Calculated properties

DFT-r2SCAN predicts that La diffusion by exchange with a vacancy in MoC (molybdenum monocarbide) (space group P-6m2) (on Mo's site, paired with a vacancy of Mo) has a Bader charge on La at the saddle point of 1.30 e, a transition-state lanthanum magnetic moment of 0 μB, a relaxation volume at the saddle point of 13.2 Å^3, a closest La-C contact in the saddle-point configuration of 2.37 angstrom and a closest La-Mo contact in the saddle-point configuration of 2.96 angstrom.
DFT-r2SCAN predicts that interstitial La in amorphous W$_{2}$C (relaxed from the largest voids, mean over sites) (remark: a learned potential made the glass) has a net Bader charge on La at the saddle point of the lowest-barrier jump of 1.24 e, a QTAIM atomic volume of La at the saddle point of the hop with the smallest migration barrier of 18.1 Å^3, a magnetic moment of La at the saddle point of the lowest-barrier hop of 0 μB and a nearest-neighbor distance of La at the saddle point of the lowest-barrier hop of 2.42 angstrom.
DFT-r2SCAN predicts that La diffusion by exchange with a vacancy in RuSi (ruthenium monosilicide) (space group Pm-3m) (on Ru's site, paired with a vacancy of Ru) has a Bader charge on La in the most stable configuration of 0.82 e, a magnetic moment of the lanthanum atom in the minimum-energy configuration of 0 μB, a ΔV$_{rel}$ (ground state) of 15.8 Å^3, a d$_{min}$(La-Si) in the lowest-energy configuration of 2.57 angstrom and a d$_{min}$(La-Ru) in the lowest-energy configuration of 3.09 angstrom.
DFT-r2SCAN predicts that interstitial La in amorphous TiB$_{2}$ (relaxed from the largest voids, mean over sites) (remark: a learned potential made the glass) has a net Bader charge on La at the saddle point of the lowest-barrier jump of 1.09 e, a QTAIM atomic volume of La at the saddle point of the hop with the smallest migration barrier of 19.0 Å^3, a magnetic moment of La at the saddle point of the lowest-barrier hop of 0 μB and a nearest-neighbor distance of La at the saddle point of the lowest-barrier hop of 2.46 angstrom.
DFT-r2SCAN gives an O–Y defect pair (O$_\text{i}$–Y$_\text{La}$) in hexagonal lanthanum oxide (space group P-3m1) (charge 0, on the O site with 6 La at 2.73 Å) an average partial charge from Bader analysis of 2 lanthanum atoms 3.1 Å away from the defect center of 2.10 e, a Q_O (Bader, single atom at r = 3.3 Å from the defect centre) of -1.39 e, a net Bader charge of one oxygen atom located 3.4 Å from the center of the defect, for the lower-valued of 2 kinds of site there of -1.44 e, a partial charge q from Bader analysis of one O atom 3.4 Å away from the defect center, the higher in signed value of 2 types there of -1.36 e, a Q_La (Bader, single atom at r = 3.4 Å from the defect centre) of 2.10 e and a Q_La (Bader, single atom at r = 3.6 Å from the defect centre) of 2.10 e.
DFT-r2SCAN gives La migration by the vacancy mechanism in NbC (space group Fm-3m) (on Nb's site, paired with a vacancy of Nb) (remark: in the lowest pair an atom of C has filled the Nb vacancy and left its own site empty) a Bader charge on La in the most stable configuration of 1.40 e, a magnetic moment of the lanthanum atom in the minimum-energy configuration of 0 μB, a ΔV$_{rel}$ (ground state) of 7.9 Å^3, a d$_{min}$(La-C) in the lowest-energy configuration of 2.42 angstrom and a d$_{min}$(La-Nb) in the lowest-energy configuration of 3.13 angstrom.
DFT-r2SCAN gives La diffusion by exchange with a vacancy in TiSi (titanium monosilicide) (space group Pnma) (on Si's site, paired with a vacancy of Si, axes b < c < a) a Bader charge on La at the saddle point of 0.60 e, a transition-state lanthanum magnetic moment of 0 μB, a relaxation volume at the saddle point of 18.6 Å^3 and a closest La-Ti contact in the saddle-point configuration of 2.38 angstrom.
DFT-r2SCAN predicts that La at an Ti site in a-Ti$_{47}$N$_{33}$O$_{20}$ (mean over sites) (remark: a learned potential made the glass) has a Bader charge of La of 1.65 e, an atoms-in-molecules (AIM) volume of La of 16.9 Å^3, a La magmom of 0 μB and a separation of the lanthanum atom from its closest neighbor of 2.33 angstrom.
DFT-r2SCAN gives an extra La atom in amorphous Ru50Ti50 (relaxed from the largest voids, mean over sites) (remark: a learned potential made the glass) a net Bader charge on La at the saddle point of the lowest-barrier jump of 0.90 e, a QTAIM atomic volume of La at the saddle point of the hop with the smallest migration barrier of 20.7 Å^3, a magnetic moment of La at the saddle point of the lowest-barrier hop of 0 μB and a nearest-neighbor distance of La at the saddle point of the lowest-barrier hop of 2.64 angstrom.